Simulation summary

formula; space group; case; method; remark; result
Ga₂TeSe₂; I4₁md; neutral vacant Se site; r²SCAN; -; net magnetic moment of the vacancy supercell relative to the pristine supercell 0.00 μB
B8 beryllium selenide; -; -; r²SCAN; -; total magnetic moment per atom 0.0 μ_B/atom
Pd₅GaP(111) surface; P4/mmm; -; r²SCAN; -; WF 4.8 eV
Ba9Ca17CrO27; Cm; -; r2SCAN0; -; "ρ 4.69 g/cm^3; E_compound − E_competing phases 111 meV/atom"
Pr₆P₅; C2/m; -; r2SCAN+rVV10; "4f moments left out; the magnetic order is undecided"; "largest site-resolved magnetic moment 0.03 μB; spontaneous magnetization 0.04 T; Fermi-level spin polarization magnitude 24 %"
β-silver vanadium trioxide; Cm; -; G₀W₀@r2SCAN (with r2SCAN's spin-orbit coupling added); -; "calculated smallest direct gap from G0W0 with spin-orbit coupling 2.75 eV; lowest direct bandgap relative to the fundamental bandgap (one-shot GW with spin-orbit interaction) 0.03 eV"
SrNi2(AsO4)2; R-3; -; r2SCAN+U; -; min ω_opt(Γ) 66 cm⁻¹
wurtzite magnesium telluride(101̄0) surface; -; -; r2SCAN+rVV10; -; ionisation energy 6.1 eV
WTc₂Si(110) surface; Fm3̄m; -; r²SCAN; -; surface energy γ 2.8 J/m2
HfZn₁₅Sn₁₆Sb₁₆P₁₆; P1; -; r2SCAN+rVV10; -; formation energy -0.1 eV/atom
Ag8Ga7AlSe8S8; P1; -; r2SCANh; -; total magnetic moment per atom 0.0 μ_B/atom
Sr₆MgHf(BO₃)₆(32̄1̄2) surface; R3̄; -; G₀W₀@r2SCAN, with the vacuum from r2SCAN; about 2.0 eV less on a face of like energy; "G0W0 electron affinity 0.14 eV; G₀W₀ ionization energy (IE) of the lowest-energy facet 8.07 eV"